Calculated properties

crystal, case, functional, remark, result
amorphous oxide with a metal composition of In:Ga:Zn = 3:1:1, "Zn atom (neighbours O at 1.91, 1.94 and 2.04 Å; nearest metal In at 2.79 Å; 1.73 Å from the defect) at an O vacancy (charge +1; the missing O was bonded to 2 In and 2 Zn; nearest metals Zn at 1.7 Å, In at 2.1 Å, Zn at 2.3 Å, In at 2.4 Å and In at 3.8 Å)", LAK on r²SCAN geometries, a learned potential made the glass; it may ionize in a larger cell; this form is never the stable one in HSE06, integrated s spin density within the atom's PAW sphere 0.040 electrons; l = 1 projected spin population in the atom's PAW augmentation sphere 0.050 electrons; d-orbital spin population in the atom's PAW sphere 0.011 electrons
amorphous InGaZnO4 (cooled at 3 K/ps), "Ga atom (neighbours O at 1.81, 1.83, 1.86 and 1.89 Å; nearest metal Zn at 2.68 Å; 3.72 Å from the defect) at an O vacancy (charge +1; the missing O was bonded to 2 Ga and 1 Zn; nearest metals Ga at 1.8 Å, Zn at 2.0 Å, Ga at 2.6 Å, Ga at 3.0 Å and Zn at 3.5 Å)", HSE06 on r²SCAN geometries, a learned potential made the glass; this form is never the stable one in HSE06, integrated s spin density within the atom's PAW sphere 0.003 electrons; l = 1 projected spin population in the atom's PAW augmentation sphere 0.002 electrons; d-orbital spin population in the atom's PAW sphere 0.001 electrons
non-crystalline Ga2O3, "Ga atom (neighbours O at 1.86, 1.86, 1.88 and 1.92 Å; nearest metal Ga at 2.81 Å; 2.28 Å from the defect) at an O vacancy (charge +1; the missing O was bonded to 3 Ga; nearest metals Ga at 1.9 Å, Ga at 2.3 Å, Ga at 2.9 Å, Ga at 3.2 Å and Ga at 3.5 Å)", LAK on r²SCAN geometries, a learned potential made the glass; this form is never the stable one in HSE06, integrated s spin density within the atom's PAW sphere 0.000 electrons; l = 1 projected spin population in the atom's PAW augmentation sphere 0.000 electrons; d-orbital spin population in the atom's PAW sphere 0.003 electrons
a-InGaO (In:Ga = 1:2), "In atom (neighbours O at 2.10, 2.15, 2.15, 2.16 and 2.28 Å; nearest metal Ga at 3.01 Å; 2.02 Å from the defect) at an O vacancy (charge +1; the missing O was bonded to 2 In and 2 Ga; nearest metals Ga at 1.7 Å, In at 2.0 Å, In at 2.4 Å, Ga at 2.5 Å and Ga at 3.4 Å)", LAK on r²SCAN geometries, a learned potential made the glass; this form is never the stable one in HSE06, integrated s spin density within the atom's PAW sphere 0.038 electrons; l = 1 projected spin population in the atom's PAW augmentation sphere 0.045 electrons; d-orbital spin population in the atom's PAW sphere 0.016 electrons
amorphous oxide with a metal composition of In:Ga:Zn = 2:3:1, "H atom (neighbours Ga at 1.54 Å (which has 3 O); nearest O at 2.24 and 2.62 Å) at an O vacancy holding one H (charge 0; as H on metal; the missing O was bonded to 2 Ga and 1 Zn; nearest metals Zn at 2.1 Å, In at 2.1 Å, In at 2.5 Å, Ga at 3.2 Å and Ga at 3.6 Å)", LAK on r²SCAN geometries, a learned potential made the glass; this form is never the stable one in HSE06, integrated s spin density within the atom's PAW sphere 0.002 electrons
amorphous oxide with a metal composition of In:Ga:Zn = 1:2:1, "In atom (neighbours O at 2.03, 2.13, 2.13 and 2.22 Å; nearest metal Ga at 2.93 Å; 2.25 Å from the defect) at an O vacancy (charge +1; the missing O was bonded to 2 In and 1 Ga; nearest metals Ga at 1.9 Å, In at 2.2 Å, In at 2.3 Å, Zn at 2.9 Å and In at 3.7 Å)", LAK on r²SCAN geometries, a learned potential made the glass; this form is never the stable one in HSE06, integrated s spin density within the atom's PAW sphere 0.015 electrons; l = 1 projected spin population in the atom's PAW augmentation sphere 0.015 electrons; d-orbital spin population in the atom's PAW sphere 0.006 electrons
amorphous In-Ga-Zn oxide (In:Ga:Zn = 1:1:2), "In atom (neighbours O at 2.08, 2.09, 2.14, 2.22 and 2.23 Å; nearest metal Zn at 3.04 Å; 4.62 Å from the defect) at an O vacancy holding two H (charge +1; as H2; the missing O was bonded to 2 In and 2 Zn; nearest metals In at 2.1 Å, Zn at 2.3 Å, In at 2.6 Å, Zn at 3.0 Å and Ga at 3.4 Å)", HSE06 on r²SCAN geometries, a learned potential made the glass; it may ionize in a larger cell; this form is never the stable one in HSE06, integrated s spin density within the atom's PAW sphere 0.003 electrons; l = 1 projected spin population in the atom's PAW augmentation sphere 0.000 electrons; d-orbital spin population in the atom's PAW sphere 0.000 electrons
a-GaZnO (Ga:Zn = 1:2), "Ga atom (neighbours O at 1.79, 1.83 and 1.84 Å; nearest metal Ga at 2.88 Å; 1.75 Å from the defect) at an O vacancy (charge +1; the missing O was bonded to 2 Ga and 1 Zn; nearest metals Ga at 1.7 Å, Ga at 1.7 Å, Zn at 2.2 Å, Zn at 2.7 Å and Zn at 3.6 Å)", r2SCAN meta-GGA, a learned potential made the glass; this form is never the stable one in HSE06, integrated s spin density within the atom's PAW sphere 0.019 electrons; l = 1 projected spin population in the atom's PAW augmentation sphere 0.056 electrons; d-orbital spin population in the atom's PAW sphere 0.016 electrons
a-InGaO (In:Ga = 1:5), "In atom (neighbours O at 2.10, 2.11, 2.17, 2.18, 2.23 and 2.64 Å; nearest metal In at 3.24 Å; 3.74 Å from the defect) at an O vacancy holding one H (charge 0; as H on metal; the missing O was bonded to 1 In and 2 Ga; nearest metals Ga at 1.8 Å, Ga at 2.0 Å, In at 2.1 Å, Ga at 3.6 Å and Ga at 3.6 Å)", HSE06 on r²SCAN geometries, a learned potential made the glass; it may ionize in a larger cell; this form is never the stable one in HSE06, integrated s spin density within the atom's PAW sphere 0.004 electrons; l = 1 projected spin population in the atom's PAW augmentation sphere 0.002 electrons; d-orbital spin population in the atom's PAW sphere 0.000 electrons
a-InGaO (In:Ga = 1:1), "O atom (neighbours Ga at 1.80 Å (which has 5 O), Ga at 1.86 Å (4 O), In at 2.07 Å (4 O); 3.74 Å from the defect) at an O vacancy holding one H (charge 0; as H on metal; the missing O was bonded to 3 In; nearest metals In at 1.9 Å, In at 2.1 Å, Ga at 3.2 Å, In at 3.3 Å and In at 3.5 Å)", r2SCAN meta-GGA, a learned potential made the glass; it may ionize in a larger cell; this form is never the stable one in HSE06, integrated s spin density within the atom's PAW sphere 0.006 electrons; l = 1 projected spin population in the atom's PAW augmentation sphere 0.050 electrons
amorphous oxide with a metal composition of In:Ga:Zn = 1:3:6, "O atom (neighbours Ga at 1.86 Å (which has 3 O), Ga at 1.87 Å (4 O), Zn at 1.95 Å (5 O); 3.17 Å from the defect) at an O vacancy (charge +1; the missing O was bonded to 1 In, 1 Ga and 1 Zn; nearest metals Ga at 2.1 Å, In at 2.1 Å, Zn at 2.5 Å, Zn at 3.2 Å and Ga at 3.4 Å)", r2SCAN meta-GGA, a learned potential made the glass; this form is never the stable one in HSE06, integrated s spin density within the atom's PAW sphere 0.006 electrons; l = 1 projected spin population in the atom's PAW augmentation sphere 0.030 electrons
amorphous oxide with a metal composition of In:Ga:Zn = 3:2:1, "O atom (neighbours Ga at 1.83 Å (which has 4 O), In at 2.09 Å (4 O), In at 2.12 Å (5 O); 2.57 Å from the defect) at an O vacancy holding one H (charge 0; as H on metal; the missing O was bonded to 3 In; nearest metals In at 2.0 Å, In at 2.3 Å, In at 2.5 Å, In at 3.0 Å and In at 3.5 Å)", HSE06 on r²SCAN geometries, a learned potential made the glass; it may ionize in a larger cell; this form is never the stable one in HSE06, integrated s spin density within the atom's PAW sphere 0.005 electrons; l = 1 projected spin population in the atom's PAW augmentation sphere 0.033 electrons